DFT results

Q: What does revPBE give for In5GaAs6 (space group Amm2)?
A: The DOS near E_F (about ±0.4 eV) is 0.304 states/eV per atom.

Task: estimate the DFT (LDA) result for a neutral Mo vacancy defect (site 2 of 2) in ordered W₀.₅Mo₀.₅N (space group P3m1) (32-atom cell).
Answer: DOS near E_F (about ±0.4 eV) 0.351 states/eV per atom

Q: What does DFT-PBEsol give for a Pt-on-Co substitution in Al₂NiCo (space group P4/mmm) (25% Pt)?
A: The DOS near E_F (about ±0.4 eV) is 0.499 states/eV per atom, the spin polarization near the Fermi level is 0.74 %, the M_tot per cell is 1.728 Bohr magnetons and the largest local spin magnetic moment μ_spin is 0.559 Bohr magnetons.

Q: What does r2SCAN+SOC give for ordered Hf₀.₂₅Zr₀.₂₅Ti₀.₅Si₂ (space group C2)?
A: The DOS near E_F (about ±0.4 eV) is 0.247 states/eV per atom.

Task: estimate the DFT-r2SCAN result for SnGe (space group F-43m).
Answer: DOS near E_F (about ±0.4 eV) 0.037 states/eV per atom, Voigt–Reuss–Hill shear modulus 35.87 GPa, polycrystalline Young's modulus (Hill) 88.37 GPa, elastic tensor component C11 89.17 GPa, elastic tensor component C12 37.77 GPa and elastic tensor component C44 44.86 GPa

Task: estimate the DFT-PBEsol result for AlCu₂Co (space group P4mm).
Answer: DOS near E_F (about ±0.4 eV) 0.557 states/eV per atom, spin polarization near the Fermi level -2.38 % and largest local spin magnetic moment μ_spin 0.232 Bohr magnetons

Q: What does DFT (LDA) give for Ga2AsSb (space group P3m1)?
A: The DOS near E_F (about ±0.4 eV) is 0.053 states/eV per atom.

Q: What does DFT-r2SCAN give for TiOHCl (space group Pmm2)?
A: The DOS near E_F (about ±0.4 eV) is 0.199 states/eV per atom, the spin polarization near the Fermi level is 56.33 % and the largest local spin magnetic moment μ_spin is 1.537 Bohr magnetons.